Calculations on interstitial O in Nb5Re3 (Im-3m) with r2SCAN yield a single-atom oxygen binding energy in the host of 1.70 eV, an effective volume of one added oxygen atom of 7.8 Å3 and a change in the cell's net magnetic moment due to a single oxygen interstitial of 0.00 μ_B.
With r2SCAN+U, we obtain for a native oxygen interstitial (O_i) in brownmillerite-type AlMnCa2O5 a single-atom oxygen binding energy in the host of -0.66 eV, an effective volume of one added oxygen atom of 6.5 Å3, a change in the cell's net magnetic moment due to a single oxygen interstitial of 0.00 μ_B and a magnitude of ΔV on incorporation of one O atom of 6.5 Å3.
Calculations on interstitial O in Nb3WOs (R-3m) with r2SCAN yield a single-atom oxygen binding energy in the host of 1.53 eV, an effective volume of one added oxygen atom of 8.8 Å3 and a change in the cell's net magnetic moment due to a single oxygen interstitial of 0.00 μ_B.
Calculations on an oxygen interstitial defect (O_i) in Os3ReHf4 (Im-3m, No. 229) with r2SCAN yield a single-atom oxygen binding energy in the host of 1.91 eV, an effective volume of one added oxygen atom of 8.6 Å3 and a change in the cell's net magnetic moment due to a single oxygen interstitial of 0.00 μ_B.